| compound | case | functional | remark | result |
|---|---|---|---|---|
| gas-phase reaction SbMe2(NHMe) → SbMe2 + NHMe | - | a collision-limit estimate on ωB97M(2)//PBE0-D3(BJ) | not checked against measurements | maximum possible log10 k∞ at 200 °C, k∞ in s⁻¹ -9.1; maximum possible log10 k∞ at 300 °C, k∞ in s⁻¹ -4.3; maximum possible log10 k∞ at 400 °C, k∞ in s⁻¹ -0.9 |
| a free-standing (010) film of 7 cation layers cut from monoclinic (P21/c) HfO2 | bare | one-shot HSE06 on r2SCAN+rVV10 orbitals and geometries | not checked against measurements; the k-mesh can miss a band edge | ionisation energy I (mean of top and bottom faces) 9.09 eV; EA (average of both surfaces) 3.50 eV; computed energy band gap (counting any surface states) 5.6 eV |
| bare Ru(0001) | bis(ethylcyclopentadienyl)ruthenium adsorbed on a full inhibitor layer of diethyl sulfide (bound by Et2S → C2H5S* + C2H5*; 2.5 per nm²), 1.57 nm² cell | optB88-vdW//r2SCAN+rVV10 | not checked against measurements | molecular ΔE_ads (negative for binding) -1.02 eV |
| RuAl(110) (clean surface) | N atom (bonded to N and O) of intact adsorbed N2O, coverage 1.00 per nm² | r2SCAN ΔSCF on r2SCAN+rVV10 geometries | not checked against measurements; at best metastable, as a reacted form is lower | core-level N 1s binding-energy shift (relative to N bonded to N and O in gaseous N2O, after adding the adsorbate-free surface's work function) -8.65 eV; initial-state part of the N 1s shift (relative to N bonded to N and O in gaseous N2O, after adding the adsorbate-free surface's work function) -3.33 eV; final-state (screening) part of the N 1s shift (relative to N bonded to N and O in gaseous N2O, after adding the adsorbate-free surface's work function) -5.32 eV |